Calculations on a gain peak (mostly the Si-H stretch of SiH bonded to three Ru) in the infrared difference spectrum (after less before, reacting groups only, field normal to the surface, 20 cm-1 line width) of the step SiH3* → SiH2* + H* (earlier: SiH4 dissociates at its bond to H) on uncovered (0001) face of ruthenium (in-plane cell area of 1.0 nm²) with r2SCAN+rVV10 (remark: not checked against measurements; other bonds also changed, which the equation doesn't show; the product may have lower forms) yield an infrared intensity gained (per cell, as that of one line of the same height) of 40 km/mol.
With r2SCAN+rVV10, we obtain for a gain peak (mostly the umbrella of CH3 bonded to Al) in the infrared difference spectrum (after less before, reacting groups only, field normal to the surface, 20 cm-1 line width) of the step AlMe3 → AlMe2* + Me* on bare Mo(110) (1.1 nm² cell) (remark: not checked against measurements; the product may have lower forms) an infrared intensity gained (per cell, as that of one line of the same height) of 3.6 km/mol.
With r2SCAN+rVV10, we obtain for a gain peak (mostly the Si-H stretch of SiH bonded to three Si; the higher in wavenumber of 2 such) in the infrared difference spectrum (after less before, reacting groups only, field normal to the surface, 20 cm-1 line width) of the step H2O(g) → OH* + H* (at two bonded surface atoms (bare Si and bare Si)) on otherwise hydrogen-terminated Si(110) surface (in-plane cell area of 1.3 nm²) (remark: not checked against measurements; the product may have lower forms) an infrared intensity gained (per cell, as that of one line of the same height) of 1.9 km/mol.
Calculations on a gain peak (mostly the bend of OH bonded to Si) in the infrared difference spectrum (after less before, reacting groups only, field normal to the surface, 20 cm-1 line width) of the step O-H* + SiMe3(OEt) → O-SiMe2(OEt)* + CH4 on amorphous SiO2 with 4.1 OH per nm² (1.5 nm² cell) with r2SCAN+rVV10 (remark: not checked against measurements; one small patch, and a learned potential made the glass; the product may have lower forms) yield an infrared intensity gained (per cell, as that of one line of the same height) of 53 km/mol.